Simulation summary

With harmonic transition-state theory on optB88-vdW//rev-vdW-DF2, we obtain for the reaction TaH3(Cp)* → TaH3* + (Cp)* on Si-terminated TaSi2(10-12) (remark: the same calculation in rev-vdW-DF2 missed its lab check on barriers; the surface itself rearranges; a much lower path may exist; DFT didn't follow the whole path) a log₁₀ of the forward rate constant k$_f$ (s⁻¹) at 200 °C of -12.6, a log₁₀ of the forward rate constant k$_f$ (s⁻¹) at 300 °C of -8.2, a log₁₀ of the forward rate constant k$_f$ (s⁻¹) at 400 °C of -5.1 and a log10(k$_{rev}$/s⁻¹) at 300 °C, per site at unit coverages of 3.0.
With RPBE//rev-vdW-DF2, we obtain for WO(C2H4)F3 adsorbed on W(110) (remark: the same calculation in rev-vdW-DF2 missed its lab check) a formation energy referenced to solid W and gas-phase CH$_4$, HF, H$_2$O and H$_2$ of -1.16 eV.
Calculations on a C atom (in C2H6ClSi; bonded to 3 H and Si; one of 2 alike) of the adsorbed product of the step O-H* + SiMe3Cl → O-SiMe2Cl* + CH4 on silanol-terminated SiO$_2$ (α-cristobalite, (101) face) with 4.9 single ≡Si–OH sites per nm² (adsorption density 0.61 nm⁻²) with HSE06 ΔSCF on r2SCAN+rVV10 geometries (remark: not checked against measurements; the product may have lower forms) yield a C 1s binding energy shift relative to C bonded to 3 H and one Si in gas-phase SiMe3Cl of -0.11 eV.
With DD-PBE0 + transition-state theory with r2SCAN prefactors, we obtain for amorphous indium zinc oxide (In:Zn = 2:1 in atomic ratio) with interstitial hydrogen (structure 2, 168 atoms per cell) (remark: a learned potential made the glass; the activation energy is too high, to judge by measurements) a log₁₀(D / cm² s⁻¹) in charge state +1 at 100 °C of -19.1, a log₁₀(D / cm² s⁻¹) in charge state +1 at 200 °C of -15.1, a log₁₀(D / cm² s⁻¹) in charge state +1 at 300 °C of -12.6 and a log₁₀(D / cm² s⁻¹) in charge state +1 at 400 °C of -10.9.
With rev-vdW-DF2//r2SCAN+rVV10, we obtain for the reaction O-H* + O-AlMe(OiPr)* → (O)2Al(OiPr)* + CH4 (later ligand exchange; following O-H* + AlMe2(OiPr) → O-AlMe(OiPr)* + CH4; the grafted Al is bonded to one O and one OH of the surface) on (0001)-oriented α-Al$_2$O$_3$ with a hydroxylated surface, 15.3 bridge-bonded OH per nm² (1.37 nm² surface cell) (remark: not checked against measurements) a reaction energy to the separated products of -0.54 eV, a reaction energy to the adsorbed products, before desorption of -0.73 eV and an energy of desorption of the gaseous product of 0.19 eV.
Calculations on the etch step *MoO2 + *F → MoO2F(g) (the Mo is an adatom, and takes F from the terrace) on Mo(110) with a terrace F density of 0.9 per nm² (1.12 nm² surface cell) with transition-state theory on rev-vdW-DF2//r2SCAN+rVV10 (remark: not checked against measurements; the products lie above the transition state) yield a log10 of the rate coefficient for barrier crossing in s⁻¹ at 25 °C of 4.2, a log10 of the rate coefficient for barrier crossing in s⁻¹ at 250 °C of 7.9 and a log10 of the rate coefficient for barrier crossing in s⁻¹ at 600 °C of 9.9.
With r2SCAN-D4//ωB97X-D3(BJ), we obtain for the gas-phase dissociative electron attachment e⁻ + MeSH → SMe + H⁻ (parent molecule: methanethiol) (remark: not checked against measurements) a thermochemical threshold E$_{th}$(0 K) of 2.87 eV.
Calculations on an In atom (bonded to 6 O; 3.97 Å from the defect) at an O vacancy holding one H (charge +1; as H on metal; the missing O was bonded to 3 In and 1 Zn; nearest metals Zn at 1.9 Å, In at 2.2 Å, In at 2.3 Å, In at 2.7 Å and Zn at 3.6 Å) in amorphous In-Ga-Zn-O (In:Ga:Zn = 1:1:2) with r2SCAN meta-GGA (remark: not checked against measurements; a learned potential made the glass; includes a lasting rearrangement of the glass; without the cell's charged background, about 0.2 eV higher per unit of positive charge; with the core hole its sign may differ) yield an In 1s binding energy shift in the initial-state approximation, relative to the In mean in the pristine film of -0.22 eV and an In 1s binding energy shift without final-state effects, relative to the same atom in the absence of the defect of -0.05 eV.
Calculations on the reaction [C2H5S]* + Ru(EtCp)2 → EtCp* + [C2H5S]Ru(EtCp) (Ru(EtCp)2 = bis(ethylcyclopentadienyl)ruthenium) at a full inhibitor layer of ethanethiol (bound by EtSH → C2H5S* + ½ H2; 6.3 per nm²) on clean Ru(0001) surface (10 Pa gas pressure, 1.57 nm² cell) with transition-state theory on optB88-vdW//r2SCAN+rVV10 (remark: not checked against measurements; a structure isn't fully relaxed; an inhibitor lifts off the surface, over an unknown barrier; from a constrained structure, not a true saddle; the final products' energy is unknown; with estimated vibrations) yield a log10 of the net rate per site in s⁻¹ at 150 °C, for this reaction in the absence of competing ones of -55.1, a log10 of the net rate per site in s⁻¹ at 250 °C, for this reaction in the absence of competing ones of -44.9 and a log10 of the net rate per site in s⁻¹ at 350 °C, for this reaction in the absence of competing ones of -37.9.
Calculations on gaseous SnCl2(SMe2)⁻ (doublet, in loosely held pieces, anion of: dichloro(dimethyl sulfide)tin) with ωB97X-D3(BJ) yield a Sn-Cl distance (min.) of 2.485 Å and a r(Sn-S) of 5.476 Å.
Calculations on W in place of one Rh atom 2.2 Å below the stepped Rh(211) surface with r2SCAN+rVV10 on rescaled rev-vdW-DF2 geometries (remark: the same calculation in rev-vdW-DF2 missed its lab check on pure metals; the slab may have a lower magnetic state) yield an E$_{sub}$ (W replacing Rh, solid W and Rh as references) of -1.27 eV and an E$_{segr}$ from a like site at 4.5 Å depth to this site (negative if exothermic) of -0.41 eV.
Calculations on the gas-phase ion-pair formation e⁻ + SiClBrI2 → SiBrI2⁺ + Cl⁻ + e⁻ with B2GP-PLYP-D3(BJ)//ωB97X-D3(BJ) (remark: not checked against measurements) yield a thermochemical threshold E$_{th}$(0 K) of 8.05 eV.